Calculated properties

Formula, Symmetry, System, Method, Result
BiGaCr2S6, P21/m, at 300 K, r2SCAN, intragrain lattice thermal conductivity along a for a grain size of 100 nm 1.2 W m-1 K-1; κ_L along b in a single 100 nm grain 10 W m-1 K-1; lattice contribution to the thermal conductivity along c within one grain of size 100 nm 1.7 W m-1 K-1
Lu3AlO6, Cmc21, -, r2SCAN, rms vibrational amplitude of lutetium along a single axis at T = 298 K 0.062 Å; rms vibrational amplitude of aluminum along a single axis at T = 298 K 0.063 Å; rms vibrational amplitude of oxygen along a single axis at T = 298 K 0.073 Å
Au3RhHf2, P4mm, -, PBEsol+SOC, Δ_SC 0.077 meV; λ_L 75 nm; coherence length ξ 700 nm; electronic specific heat coefficient γ including electron-phonon enhancement 9.8 mJ/(K² mol of formula units); DOS at E_F summed over both spin channels 0.46 per eV per atom; unscreened plasma frequency 3.2 eV
SnSi2O6, C2/c, electrons, HSE06+SOC, Seebeck coefficient S at T = 600 K and doping concentration 1e+18 cm⁻³ -491 uV/K; Seebeck coefficient S at T = 600 K and doping concentration 1e+19 cm⁻³ -296 uV/K; Seebeck coefficient S at T = 600 K and doping concentration 1e+20 cm⁻³ -123 uV/K